First-principles data

PBE0-D3(BJ) run on gas-phase reaction SiMe3(OtBu) → SiMe3 + OtBu (remark: not checked against measurements) finished: ΔH_diss(298 K) of the bond = 463.0 kJ mol⁻¹, molar reaction entropy Δ_rS_m at 298 K and 1 bar = 186 J/(mol K)
PBE0-D3(BJ) run on the gas-phase reaction Ru(iPr-fmd)3 → Ru(iPr-fmd)2 + iPr-fmd, iPr-fmd: N,N'-diisopropylformamidinato (remark: not checked against measurements) finished: ΔH_diss(298 K) of the bond = 271.2 kJ mol⁻¹, molar reaction entropy Δ_rS_m at 298 K and 1 bar = 245 J/(mol K)
r2SCAN-D4//PBE0-D3(BJ) run on gas-phase reaction W(CO)5(NH3) → W(CO)5 + NH3 (remark: this method missed its lab check) finished: ΔH_diss(298 K) of the bond = 138.0 kJ mol⁻¹
ωB97M(2)//PBE0-D3(BJ) run on gas-phase reaction GaH2(SiH3) → GaH2 + SiH3 (remark: not checked against measurements) finished: ΔH_diss(298 K) of the bond = 289.8 kJ mol⁻¹